Simulation summary

Zr<sub>3</sub>FeB<sub>4</sub> in #47 by PBE → net magnetic moment 0.05 μB/atom
ThGeI<sub>6</sub> in #163 by HSE06 → computed band gap 2.78 eV
U<sub>4</sub>BeSi<sub>3</sub> in #6 by r2SCAN → net magnetic moment 0.00 μB/atom
trigonal BaSi2 in P-3m1 by r2SCAN → net magnetic moment 0.00 μB/atom
BaSn<sub>2</sub>As<sub>2</sub> in #166 by r2SCAN+rVV10 → volume 29.2 Å³/atom
BaMo(BO<sub>3</sub>)<sub>2</sub> in #2 by r2SCAN+U → density 4.58 g/cm³, energy above competing phases 26 meV/atom
MnSb<sub>2</sub>Se<sub>4</sub> in #164 by r2SCAN+rVV10 → largest atomic moment 4.09 μB, magnetisation 0.00 T, lead of parallel spins over the best other order -311 meV per magnetic atom
Cs2OsO4 in Amm2 by r2SCAN → computed least direct gap 1.30 eV
B<sub>8</sub>O<sub>9</sub>S<sub>3</sub> in #1 by PBE → net magnetic moment 0.00 μB/atom
NbNiSn in #194, no spin by r2SCAN → volume 16.4 Å³/atom
Li2MgGe in F-43m by r2SCAN → shear modulus 38 GPa, Young's modulus 88 GPa
orthorhombic BeMnAlO₄ in Pnma, orthorhombic by r2SCAN+U → formation energy -2.79 eV/atom
CsMnFeF<sub>6</sub> in #76 by r2SCAN → computed least direct gap 0.30 eV
Rb2CuAuBr6 in P21/c by HSEsol → formation energy -0.98 eV/atom
GdYH4 in P4/mmm by r2SCAN → volume 12.0 Å³/atom
Rb<sub>2</sub>TlGaF<sub>6</sub> in #216 by HSE06 → net magnetic moment 0.00 μB/atom